Computed values

HSE run on (110)-oriented Mg3ZnO4 surface (P4/mmm, tetragonal), 4.3 Å thin film finished: CBM depth below vacuum = 2.2 eV